Q: What does r2SCAN+rVV10 give for wurtzite AlN doped with Sc (50% of all cation sites), with the dopants filling adjacent c-planes in sequence (relaxed lattice, Al24Sc24N48 simulation cell, single ferroelectric domain)?
A: The clamped-ion piezoelectric constant e33 is -0.60 C/m², the internal-strain part of the piezoelectric constant e33 is 2.34 C/m² and the clamped-ion elastic constant C33 is 332 GPa.

Task: estimate the r2SCAN+rVV10 result for yttrium-doped Hf0.5Zr0.5O2 in the polar Pca2_1 phase, Y on 6.25% of cation sites with compensating V_O on 1.56% of O sites ((111) film, -2% biaxial strain, Hf15Zr15Y2O63 SQS cell, single domain, axis 1 = long axis, axis 3 ∥ P (fluorite reference)).
Answer: clamped-ion piezoelectric constant e33 0.61 C/m², internal-strain part of the piezoelectric constant e33 -2.42 C/m² and clamped-ion elastic constant C33 454 GPa

Q: What does r2SCAN+rVV10 give for wurtzite AlN with In on 16.7% of the cation sites (stress-free, one quasi-random Al40In8N48 cell, single domain)?
A: The clamped-ion piezoelectric constant e33 is -0.52 C/m², the internal-strain part of the piezoelectric constant e33 is 1.89 C/m² and the clamped-ion elastic constant C33 is 450 GPa.

Q: What does r2SCAN+rVV10 give for wurtzite AlN with Ca on 16.7% of the cation sites and Si on 16.7% of the cation sites ((0001) film at +3% biaxial strain, one quasi-random Al32Ca8Si8N48 cell, single domain)?
A: The clamped-ion piezoelectric constant e33 is -0.34 C/m², the internal-strain part of the piezoelectric constant e33 is 2.03 C/m² and the clamped-ion elastic constant C33 is 391 GPa.

Task: estimate the r2SCAN+rVV10 result for barium-doped ZrO2 in the polar Pca2_1 phase, Ba on 6.25% of cation sites with compensating V_O on 3.12% of O sites ((111) film, -2% biaxial strain, Zr30Ba2O62 SQS cell, single domain, axis 1 = long axis, axis 3 ∥ P (fluorite reference)).
Answer: clamped-ion piezoelectric constant e33 0.56 C/m², internal-strain part of the piezoelectric constant e33 -3.44 C/m² and clamped-ion elastic constant C33 409 GPa

Q: What does r2SCAN+rVV10 give for orthorhombic Pca2_1 ZrO2 with Y and Sc on 3.12% and 3.12% of the cation sites and compensating V_O on 1.56% of the O sites (zero stress, single Zr30YScO63 SQS, single domain, axis 1 ∥ long axis, axis 3 ∥ P (fluorite reference))?
A: The clamped-ion piezoelectric constant e33 is 0.62 C/m², the internal-strain part of the piezoelectric constant e33 is -2.07 C/m² and the clamped-ion elastic constant C33 is 418 GPa.

Q: What does r2SCAN+rVV10 give for orthorhombic Pca2_1 Hf0.5Zr0.5O2 with Y and Gd on 6.25% and 6.25% of the cation sites and compensating V_O on 3.12% of the O sites (zero stress, single Hf14Zr14Y2Gd2O62 SQS, single domain, axis 1 ∥ long axis, axis 3 ∥ P (fluorite reference))?
A: The clamped-ion piezoelectric constant e33 is 0.51 C/m², the internal-strain part of the piezoelectric constant e33 is -1.30 C/m² and the clamped-ion elastic constant C33 is 420 GPa.

Task: estimate the r2SCAN+rVV10 result for polar orthorhombic HfO2 (space group Pca2_1) with 3.12% of the cations replaced by Sc and 3.12% by Nb (zero stress, single Hf30ScNbO64 SQS, single domain, axis 1 ∥ long axis, axis 3 ∥ P (fluorite reference)).
Answer: clamped-ion piezoelectric constant e33 0.63 C/m², internal-strain part of the piezoelectric constant e33 -2.01 C/m² and clamped-ion elastic constant C33 453 GPa

Q: What does r2SCAN+rVV10 give for polar orthorhombic HfO2 containing Ce on 12.5% of the cation sites in a planar arrangement, adjacent cation planes normal to the b axis being filled in turn (σ = 0, Hf28Ce4O64 simulation cell, monodomain, direction 1 = longest axis, direction 3 = +P defined from the fluorite structure)?
A: The clamped-ion piezoelectric constant e33 is 0.61 C/m², the internal-strain part of the piezoelectric constant e33 is -2.42 C/m² and the clamped-ion elastic constant C33 is 437 GPa.

Task: estimate the r2SCAN+rVV10 result for polar orthorhombic (Pca21) ZrO2 with Dy on 12.5% of the cation sites and compensating vacancies on 3.12% of the O sites (stress-free, one quasi-random Zr28Dy4O62 cell, single domain, axis 1 the long one and 3 along the polarization as counted from fluorite) (remark: a more distorted form of the stress-free polar phase is lower).
Answer: clamped-ion piezoelectric constant e33 0.54 C/m², internal-strain part of the piezoelectric constant e33 -1.64 C/m² and clamped-ion elastic constant C33 413 GPa

Task: estimate the r2SCAN+rVV10 result for wurtzite ZnO with Ga on 8.33% of the cation sites and compensating vacancies on 4.17% of the cation sites (stress-free, one quasi-random Zn42Ga4O48 cell, single domain).
Answer: clamped-ion piezoelectric constant e33 -0.64 C/m², internal-strain part of the piezoelectric constant e33 1.97 C/m² and clamped-ion elastic constant C33 310 GPa

Task: estimate the r2SCAN+rVV10 result for wurtzite AlN with B on 8.33% of the cation sites ((0001) film at -1% biaxial strain, one quasi-random Al44B4N48 cell, single domain).
Answer: clamped-ion piezoelectric constant e33 -0.50 C/m², internal-strain part of the piezoelectric constant e33 1.66 C/m² and clamped-ion elastic constant C33 515 GPa

Q: What does r2SCAN+rVV10 give for orthorhombic Pca2_1 Hf0.5Zr0.5O2 with Y and Ge on 12.5% and 6.25% of the cation sites and compensating V_O on 3.12% of the O sites (zero stress, single Hf13Zr13Y4Ge2O62 SQS, single domain, axis 1 ∥ long axis, axis 3 ∥ P (fluorite reference)) (remark: functionals disagree widely)?
A: The clamped-ion piezoelectric constant e33 is 0.50 C/m² and the internal-strain part of the piezoelectric constant e33 is -1.61 C/m².

Q: What does r2SCAN+rVV10 give for polar orthorhombic Hf0.5Zr0.5O2 (space group Pca2_1) with 12.5% of the cations replaced by Y and 6.25% by W (zero stress, single Hf13Zr13Y4W2O64 SQS, single domain, axis 1 ∥ long axis, axis 3 ∥ P (fluorite reference))?
A: The clamped-ion piezoelectric constant e33 is 0.61 C/m², the internal-strain part of the piezoelectric constant e33 is -2.38 C/m² and the clamped-ion elastic constant C33 is 431 GPa.

Q: What does r2SCAN+rVV10 give for polar orthorhombic HfO2 (space group Pca2_1) with 12.5% of the cations replaced by Sc and 12.5% by Nb (zero stress, single Hf24Sc4Nb4O64 SQS, single domain, axis 1 ∥ long axis, axis 3 ∥ P (fluorite reference))?
A: The clamped-ion piezoelectric constant e33 is 0.64 C/m², the internal-strain part of the piezoelectric constant e33 is -2.06 C/m² and the clamped-ion elastic constant C33 is 448 GPa.

Q: What does r2SCAN+rVV10 give for wurtzite ZnO with Mg on 75% of the cation sites (stress-free, one quasi-random Mg36Zn12O48 cell, single domain)?
A: The clamped-ion piezoelectric constant e33 is -0.23 C/m², the internal-strain part of the piezoelectric constant e33 is 1.98 C/m² and the clamped-ion elastic constant C33 is 265 GPa.

Task: estimate the r2SCAN+rVV10 result for wurtzite AlN with Mg on 25% of the cation sites and Ti on 25% of the cation sites (stress-free, one quasi-random Al24Mg12Ti12N48 cell, single domain).
Answer: clamped-ion piezoelectric constant e33 -0.60 C/m², internal-strain part of the piezoelectric constant e33 2.69 C/m² and clamped-ion elastic constant C33 365 GPa

Q: What does r2SCAN+rVV10 give for gadolinium-doped HfO2 in the polar Pca2_1 phase, Gd on 6.25% of cation sites with compensating V_O on 1.56% of O sites ((111) film, 0% biaxial strain, Hf30Gd2O63 SQS cell, single domain, axis 1 = long axis, axis 3 ∥ P (fluorite reference))?
A: The clamped-ion piezoelectric constant e33 is 0.58 C/m², the internal-strain part of the piezoelectric constant e33 is -1.95 C/m² and the clamped-ion elastic constant C33 is 441 GPa.

Task: estimate the r2SCAN+rVV10 result for polar orthorhombic (Pca21) Hf0.5Zr0.5O2 with Sr on 3.12% of the cation sites and compensating vacancies on 1.56% of the O sites ((111) film at -2% biaxial strain, one quasi-random Zr16Hf15SrO63 cell, single domain, axis 1 the long one and 3 along the polarization as counted from fluorite).
Answer: clamped-ion piezoelectric constant e33 0.60 C/m², internal-strain part of the piezoelectric constant e33 -2.65 C/m² and clamped-ion elastic constant C33 447 GPa

Task: estimate the r2SCAN+rVV10 result for wurtzite-type ZnO containing La at 4.17% of cation sites and charge-balancing cation vacancies at 2.08% of cation sites (zero stress, one Zn45La2O48 special quasirandom structure (SQS), single-domain).
Answer: clamped-ion piezoelectric constant e33 -0.67 C/m², internal-strain part of the piezoelectric constant e33 2.12 C/m² and clamped-ion elastic constant C33 301 GPa

Q: What does r2SCAN+rVV10 give for polar orthorhombic (Pca21) Hf0.5Zr0.5O2 ((011) film at +2% biaxial strain, one quasi-random Hf16Zr16O64 cell, single domain, axis 1 the long one and 3 along the polarization as counted from fluorite)?
A: The clamped-ion piezoelectric constant e33 is 0.62 C/m², the internal-strain part of the piezoelectric constant e33 is -2.37 C/m² and the clamped-ion elastic constant C33 is 418 GPa.

Task: estimate the r2SCAN+rVV10 result for magnesium-doped HfO2 in the polar Pca2_1 phase, Mg on 6.25% of cation sites with compensating V_O on 3.12% of O sites ((111) film, 0% biaxial strain, Hf30Mg2O62 SQS cell, single domain, axis 1 = long axis, axis 3 ∥ P (fluorite reference)).
Answer: clamped-ion piezoelectric constant e33 0.52 C/m², internal-strain part of the piezoelectric constant e33 -1.48 C/m² and clamped-ion elastic constant C33 451 GPa

Task: estimate the r2SCAN+rVV10 result for wurtzite AlN with a Sc cation site fraction of 41.7% and every dopant column along c fully occupied (relaxed lattice, Al28Sc20N48 simulation cell, single ferroelectric domain).
Answer: clamped-ion piezoelectric constant e33 -0.45 C/m², internal-strain part of the piezoelectric constant e33 3.43 C/m² and clamped-ion elastic constant C33 342 GPa

Task: estimate the r2SCAN+rVV10 result for wurtzite AlN with Cr on 16.7% of the cation sites (stress-free, one quasi-random Al40Cr8N48 cell, single domain) (remark: the gap is narrow, which makes responses unsure).
Answer: clamped-ion piezoelectric constant e33 -0.48 C/m², internal-strain part of the piezoelectric constant e33 2.13 C/m² and clamped-ion elastic constant C33 435 GPa